* BC adsorbed on Ru(10-15): RPBE//rev-vdW-DF2 (remark: the same calculation in rev-vdW-DF2 missed its lab check) formation energy (against BH3(g), CH4(g) and H2(g)) -0.03 eV